First-principles data

CaRhIr2Ga4 (space group R-3m) by DFT (r2SCAN) → interband contribution to ε$_2$ at 3 eV 13, interband contribution to ε$_2$ at 5 eV 5.6
Au$_2$Cu$_3$La$_3$ (space group Cmcm, #63) by DFT (r2SCAN) → interband contribution to ε$_2$ at 3 eV 9.4, interband contribution to ε$_2$ at 5 eV 5.0
Ga$_2$InIr$_2$ (space group I4/mmm, #139) by DFT (r2SCAN) → interband contribution to ε$_2$ at 0.5 eV 14, interband contribution to ε$_2$ at 0.75 eV 22, interband contribution to ε$_2$ at 1 eV 28, interband contribution to ε$_2$ at 1.25 eV 36, interband contribution to ε$_2$ at 1.5 eV 30, interband contribution to ε$_2$ at 2 eV 17
Fe3Ni2 (space group Immm) by DFT (r2SCAN) → interband contribution to ε$_2$ at 0.5 eV 44, interband contribution to ε$_2$ at 0.75 eV 32, interband contribution to ε$_2$ at 1 eV 23, interband contribution to ε$_2$ at 1.25 eV 20, interband contribution to ε$_2$ at 1.5 eV 22, interband contribution to ε$_2$ at 2 eV 21
Pd$_4$HfMg$_2$Sc (space group R$\bar{3}$m, #166) by DFT (r2SCAN) → interband contribution to ε$_2$ at 3 eV 7.1, interband contribution to ε$_2$ at 5 eV 7.7
SnAu (space group Cmcm, #63) by DFT (r2SCAN) → interband contribution to ε$_2$ at 0.5 eV 50, interband contribution to ε$_2$ at 0.75 eV 44, interband contribution to ε$_2$ at 1 eV 50, interband contribution to ε$_2$ at 1.25 eV 36, interband contribution to ε$_2$ at 1.5 eV 23, interband contribution to ε$_2$ at 2 eV 11
ZnOsSc$_2$ (space group P4/mmm, #123) by DFT (r2SCAN) → interband contribution to ε$_2$ at 3 eV 13, interband contribution to ε$_2$ at 5 eV 12
LaPtGeO (space group P4/nmm) by DFT (r2SCAN) → interband contribution to ε$_2$ at 3 eV 8.4, interband contribution to ε$_2$ at 5 eV 7.1